Within ωB97X-D3(BJ), the gas-phase protolysis Ni(tmeda)Cl2 + H2O2 → Ni(tmeda)(OOH)Cl + HCl (tmeda: tetramethylethylenediamine) is found to have a bond length r(Ni–Cl) (reactant 1, reacting bond) of 2.21 Å, a MBO of the reacting Ni–Cl bond in reactant 1 of 0.83, a first reactant's Hirshfeld charge on nickel of 0.28 e, a H–O interatomic distance for the bond undergoing reaction in the second reactant of 0.97 Å and a H–O Mayer bond order in the second reactant (reacting bond) of 0.98.
Within transition-state theory with Eckart tunneling on PW6B95-D3(BJ)//ωB97X-D3(BJ), the gas-phase oxidative addition Pt(CH3)2(CO)2 + SiH2Cl2 → PtH(SiHCl2)(CH3)2(CO)2 (remark: the same calculation in ωB97M-V missed its lab check on rates; may be far slower at low pressure) is found to have a log₁₀ of the rate coefficient in cm³ molecule⁻¹ s⁻¹ at 100 °C in the high-pressure limit of -26.9, a log₁₀ of the rate coefficient in cm³ molecule⁻¹ s⁻¹ at 200 °C in the high-pressure limit of -24.5, a log₁₀ of the rate coefficient in cm³ molecule⁻¹ s⁻¹ at 300 °C in the high-pressure limit of -22.9 and a log₁₀ of the rate coefficient in cm³ molecule⁻¹ s⁻¹ at 400 °C in the high-pressure limit of -21.7.
Within DFT-r2SCAN, substitutional P on the Se site in 2H-WSe₂ (P6₃/mmc) (spin magnetic moments of 1 and 0 μB in charge states 0 and -1, respectively) (remark: depends on the cell's size; such values missed their lab check) is found to have a structural relaxation energy of the q = 0 state from the atomic positions of the q = -1 state of 0.02 eV, a HR factor, q = 0, starting at the q = -1 geometry of 0.98, a 1D effective phonon energy ħΩ, charge 0, 0/-1 CCD of 15 meV, a structural relaxation energy of the q = -1 state from the atomic positions of the q = 0 state of 0.02 eV, a HR factor, q = -1, starting at the q = 0 geometry of 1.1 and a 1D effective phonon energy ħΩ, charge -1, 0/-1 CCD of 17 meV.
Within DD-r2SCAN, the Hf-Li pair (Hf_Al–Li_Al) in AlN (ground-state configuration in each charge state) (remark: not checked against measurements) is found to have a transition level ε(+/0) measured from the VBM of 1.24 eV, a ∂(ε(+1/0) − E_VBM)/∂P of -4 meV/GPa and a pressure coefficient of EC − ε(+1/0) of 48 meV/GPa.
the reaction Ir(EtCp)(CO)2* → Ir(EtCp)(CO)* + CO* on Ir(111) precovered with 5.6 CO per nm² (slab area 1.61 × 10⁻¹⁴ cm² per cell) was studied in r2SCAN+rVV10//rev-vdW-DF2 (remark: the same calculation in rev-vdW-DF2 missed its lab check on clean surfaces' barriers; the top lies below the separated reactants or products), where its reaction barrier measured from the adsorbed reactant equals -0.03 eV.
Within CCSD(T)//ωB97X-D3(BJ), the vapor-phase ligand metathesis of Nb(CH₃)F₄ with Al(CH₃)₃ giving Nb(CH₃)₂F₃ and Al(CH₃)₂F (remark: not checked against measurements) is found to have an enthalpy change of the reaction at 298 K of -38.7 kJ/mol.
An ordered monolayer of the phosphonic acid C4H11O3P (R-PO(OH)2 → RPO3* + H2, R = butyl) on bare Rh(111) surface (packing density 4.6 molecules/nm², 2 per supercell) was studied in rev-vdW-DF2 (remark: this kind of calculation missed its lab check; such tilts were far too large), where its mean polar angle of the tail axes w.r.t. the surface normal equals 41.5 °.
Within ωB97M-V/C-PCM//B3LYP-D4, the cleavage of the Sn–O bond by aqueous HF₂⁻ in the Sn(OH)₃-OSn(OH)₃ cluster model of SnO₂ (2 extra explicit H2O, [etchant] = 1 M, incoming ligand coordinates to the metal first) (remark: this method missed its lab check; includes the metal's uptake of water; the metal may hold too few waters; forms with a further bridge, which can be much lower, were left out) is found to have a Gibbs free energy of the reactant complex relative to the separated reactants at 25 °C of -65.7 kJ/mol, a Gibbs free energy of the first transition state (Sn-F bond formation and H transfer) relative to the separated reactants at 25 °C of -51.9 kJ/mol, a Gibbs free energy at 25 °C of intermediate Int1 (after the metal binds a new ligand other than water, before bond cleavage) referenced to the infinitely separated reactants of -118.6 kJ/mol, a Gibbs energy at 25 °C of the second transition state, where the tin–fluorine bond forms, referenced to infinitely separated reactants of -99.4 kJ/mol, a ΔG of the second intermediate vs. separated reactants (bond intact, new ligand other than H2O on the metal, 25 °C) of -165.4 kJ/mol and a G(TS3, Sn-O breaking) − ΣG(isolated reactants) at 25 °C of -112.4 kJ/mol.
Within HSE06 on r2SCAN+rVV10 geometries, tetragonal (P42/nmc) HfO2 with Y on 6.25% of the cation sites and compensating vacancies on 1.56% of the O sites (clamped to the polar phase's (001) plane at +2% biaxial strain, in its own lowest orientation, one quasi-random Hf30Y2O63 cell) (remark: the same calculation in r2SCAN+rVV10 missed its lab check; the tetragonal cell is distorted, and is tetragonal only on average) is found to have an energy relative to the polar orthorhombic Pca2_1 film of 8.3 meV per formula unit.
Within optB86b-vdW on r2SCAN geometries, vacancy-mediated migration of Zn in Ta₂C (P3̄m1) (on the Ta sublattice, in a pair with one Ta vacancy) (remark: the same calculation in r2SCAN missed its lab check) is found to have an activation energy of diffusion at a fixed vacancy concentration of 2.63 eV.
The etch step HCl(g) → Cl (on 1 In) + H (on 1 As) (HCl splitting its H-Cl bond, starting over In and As) on bare InAs(110) (1.57 nm² cell) was studied in RPBE//r2SCAN+rVV10 (remark: not checked against measurements), where its reaction barrier measured from the adsorbed initial state equals 0.03 eV, its transition-state energy minus the sum of the isolated reactant energies equals -0.07 eV and its Ea,rev equals 0.45 eV.
Within r2SCAN with semicore states, an O atom (bonded to 2 In and 2 Zn at 1.94 to 2.31 Å) in amorphous In-Zn mixed oxide with a molar In-to-Zn ratio of 1:1 (quenched structure 6, no defects) (remark: such values missed their lab check; a learned potential made the glass) is found to have a NQCC C_Q for ¹⁷O of 3.35 MHz.
bond cleavage in adsorbed SiBr₃N(CH₃)₂ yielding SiBr₂N(CH₃)₂* + Br* on the Mo/Si termination of tetragonal MoSi₂(110) was studied in optB88-vdW//rev-vdW-DF2 (remark: the same calculation in rev-vdW-DF2 missed its lab check; an adsorbate has partly split; further bonds break past the saddle), where its reaction barrier measured from the adsorbed reactant equals 0.16 eV.
interstitial H near the interface of Si3N4 on the polar faces of GaN (2.7 Å into the amorphous Si3N4 from interface 1, the Ga face, (0001), of GaN against Si3N4, bonded to 1 N at charge +2, bonded to 1 Si at charge -1) was studied in HISS (remark: one site in one model; the defect moves or rebonds away from this site; the H stays a proton, with its electrons on the stack's own atoms; the same calculation in HSE06 missed its lab check), where its Hubbard U of the defect level, U_eff, with q = +1 as the middle charge state equals 3.18 eV.
Within PBE0-D3(BJ)/SMD//B3LYP-D4, the aqueous cleavage of the Si-O bond of SiF3-OSi(OH)3 (a cluster model of SiO2) by H3PO4 (4 further explicit waters, etchant at 1 mol/L, associative path) (remark: this method missed its lab check; the change with temperature is unreliable; the vibrations don't confirm a saddle) is found to have a base-10 logarithm of the per-bond Eyring rate in s⁻¹ at 80 °C and an etchant concentration of 1 mol L⁻¹ of 4.6 and a base-10 logarithm of the per-bond Eyring rate in s⁻¹ at 160 °C and an etchant concentration of 1 mol L⁻¹ of 3.9.
V_O in low-density a-InGaZnO₄ (4.75 g/cm³) (independent structural model 8 with 168 atoms) was studied in DFT-HSE06 (remark: a learned potential made the glass; not checked against measurements; the RPA puts such levels lower in energy), where its energy of the conduction band minimum relative to the (+2/0) transition level, between each charge state's most favourable site equals 0.24 eV.